CuBaF4 [No. 140], temperature: 300 | Boltzmann equation in PET-OMat, on a structure that the potential relaxed and DFT didn't (remark: without scattering by spins) | lattice thermal conductivity along b at 300 K by the Boltzmann equation in a learned potential: 1.74 W/(m K) | lattice thermal conductivity along c at 300 K by the Boltzmann equation in a learned potential: 1.39 W/(m K)
GeIr2Te3 [No. 4], temperature: 300 | Boltzmann equation in PET-MAD, on a structure that the potential relaxed and DFT didn't (remark: without scattering by electrons) | lattice thermal conductivity along b at 300 K by the Boltzmann equation in a learned potential: 14.25 W/(m K) | lattice thermal conductivity along c at 300 K by the Boltzmann equation in a learned potential: 13.86 W/(m K)
SrCaCo2N2 [Pmmm], temperature: 300 | Boltzmann equation in PET-OMat, on a structure that the potential relaxed and DFT didn't (remark: without scattering by spins) | lattice thermal conductivity along b at 300 K by the Boltzmann equation in a learned potential: 8.95 W/(m K) | lattice thermal conductivity along c at 300 K by the Boltzmann equation in a learned potential: 57.40 W/(m K)
Co2Ba5N4 [No. 130], temperature: 300 | Boltzmann equation in PET-OMat, on a structure that the potential relaxed and DFT didn't (remark: without scattering by spins) | lattice thermal conductivity along b at 300 K by the Boltzmann equation in a learned potential: 0.84 W/(m K) | lattice thermal conductivity along c at 300 K by the Boltzmann equation in a learned potential: 0.94 W/(m K)